DFT results

rhombohedral ordered In0.2Al0.8N in R-3m (-2.25% biaxial strain in the (0001) plane, other dimensions held) was studied in AM05, where its electron band mass equals 0.56 m_0.
rhombohedral ordered Hf0.6Zr0.4O2 in R-3m (+3% biaxial strain in the (10-10) plane) was studied in PBEsol, where its electron band mass equals 1.01 m_0.
rhombohedral FeBi2LaO6 in R3 (at 20 GPa) was studied in PBEsol (remark: doubtful), where its electron band mass equals 4.90 m_0.
rhombohedral AlFeBi2O6 in R3 was studied in PBEsol (remark: doubtful), where its electron band mass equals 5.44 m_0.